Computed values

PBE0-D3(BJ)//ωB97X-D3(BJ) predicts that gaseous MoH2F3⁻ (triplet, anion of: trifluorodihydridomolybdenum) (remark: the singlet is spin-contaminated, so the true gap may differ much) has an electronic energy of the singlet relative to the triplet of 0.21 eV.
B2GP-PLYP-D3(BJ)//ωB97X-D3(BJ) predicts that gaseous RuF2(CO) (name: carbonyldifluororuthenium) (remark: the singlet is spin-contaminated, so the true gap may differ much) has an electronic energy of the singlet relative to the triplet of 0.28 eV.
ωB97M-V//ωB97X-D3(BJ) predicts that gaseous Rh(OH)2⁻ (triplet, anion of: dihydroxorhodium) (remark: the singlet is spin-contaminated, so the true gap is probably about twice this) has an electronic energy of the singlet relative to the triplet of 0.30 eV.
PBE0-D3(BJ)//ωB97X-D3(BJ) gives gaseous RhI4⁺ (triplet, rearranged, cation of: rhodium tetraiodide) (remark: the singlet is spin-contaminated, so the true gap is probably about twice this; a ground state's spin is unsure) an electronic energy of the singlet relative to the triplet of 0.03 eV.
ωB97M-V//ωB97X-D3(BJ) gives gaseous Mo(CO)(PF3) (name: carbonyl(trifluorophosphine)molybdenum) (remark: the singlet is spin-contaminated, so the true gap may differ much; a ground state's spin is unsure) an electronic energy of the singlet relative to the triplet of 0.09 eV.
PBE0-D3(BJ)//ωB97X-D3(BJ) predicts that gaseous MoO(OH)2 (name: dihydroxooxomolybdenum) (remark: the singlet is spin-contaminated, so the true gap may differ much; a ground state's spin is unsure) has an electronic energy of the singlet relative to the triplet of 0.18 eV.
B2GP-PLYP-D3(BJ)//ωB97X-D3(BJ) gives gaseous ClO⁺ (triplet, cation of: chlorine monoxide) (remark: the singlet is spin-contaminated, so the true gap is probably about twice this) an electronic energy of the singlet relative to the triplet of 0.41 eV.
r2SCAN-D4//ωB97X-D3(BJ) gives gaseous SiH3OO⁺ (triplet, cation of: silylperoxyl radical) (remark: the singlet is spin-contaminated, so the true gap is probably about twice this; the ion is at best metastable) an electronic energy of the singlet relative to the triplet of 0.45 eV.